Simulation summary

* KNaFeF4 in #107: GGA-PBEsol atomic volume 14.7 Å³/atom